According to LDA, Si2CGe (space group Cm) (-2.4% uniaxial strain along [100]) has a mean density of states in a window of roughly ±0.4 eV centred on E$_F$ of 0.128 states/eV per atom, an E$_{strained}$ − E$_{unstrained}$ of 5.963 meV atom⁻¹ and a stress along the uniaxial loading direction (positive for tension) of -5.440 GPa. According to GGA-PBE, CaHgFe$_4$O$_8$ (space group R3m) has a mean density of states in a window of roughly ±0.4 eV centred on E$_F$ of 0.495 states/eV per atom, an electron spin polarization in an energy window around E$_F$ of -22.94 % and a maximum site-projected spin moment of 3.529 Bohr magnetons.